Ba2Lu2O5 (space group P4/mmm), Cl substituting for O (6-fold site), 1 in 20 / hybrid DFT (HSE06) / largest spin moment on one atom: 0.040 μB
iron niobium oxide FeNb2O6 (space group C2/m, no. 12), (010) surface, 5.6 Å thick / hybrid DFT (HSE06) / largest spin moment on one atom: 3.581 μB
spinel Ni2GeO4 / r2SCAN+rVV10 / largest spin moment on one atom: 1.675 μB; vs lab value: ordered moment = 2.2 μB (cubic, for Ni, 4.2 K)
barium strontium chromium fluoride BaSr2CrF8 (space group P-1, no. 2), (110) surface, 10.6 Å thick / MS1 / largest spin moment on one atom: 3.717 μB
Sr2CaWN4 (space group Pmn21), neutral N vacancy (site 1 of 3), 32-atom cell / DFT (r2SCAN) (remark: doubtful: the result may have an error that comes from the set-up or the analysis) / largest spin moment on one atom: 0.036 μB
iron platinum oxide FePtO3 (space group Cmmm, no. 65) / vdW-DF / largest spin moment on one atom: 3.741 μB
UCo4B (space group P6/mmm) / hybrid DFT (HSE06) (remark: doubtful) / largest spin moment on one atom: 2.775 μB
TaMn5Al4 (space group P4/mmm), Re substituting for Mn (site 2 of 3), 1 in 20 / DFT (r2SCAN) / largest spin moment on one atom: 3.350 μB
SrCaCu2F8 (space group I-4) / DFT (r2SCAN) / largest spin moment on one atom: 0.783 μB
orthorhombic YVO3, (001) surface, 7.8 Å thick / hybrid DFT (HSE06) / largest spin moment on one atom: 1.645 μB
titanium manganese rhodium germanide TiMnRhGe, (110)-oriented film, roughly 13 Å in thickness, outermost Ge sites occupied by Pb / HSEsol / largest spin moment on one atom: 4.097 μB
MnB2TiO6 (space group R-3) / SCAN+rVV10 / largest spin moment on one atom: 4.527 μB